Simulation summary

formula & space group & method & elastic Debye temperature [K] & observed \\
\hline
Al4NAs3 & Pmm2 & GFN1-xTB (tight binding) & 351.7 & - \\
wurtzite aluminium antimonide & #186 & GGA-PBEsol & 278.7 & AlSb (F-43m): Debye temperature 292 K (referred to 0 K) \\
AlGaPSb & Pm & MACE-MPA-0 (machine-learned potential) & 318.3 & - \\
rhombohedral ordered Cd0.5Hg0.5Se & #160 & PET-MAD-S 1.6 (machine-learned potential) & 156.9 & - \\